Computed values

HSE06 run on ZrTiPd₂Si₂ [R3m] finished: unit-cell parameter a = 4.197 Å, c = 20.63 Å, ρ = 6.459 g/cc, mean NN distance = 2.522 Å, minimum first-shell coordination distance d_min of Si = 2.481 Å, maximum distance from Si to its first-shell neighbors = 3.001 Å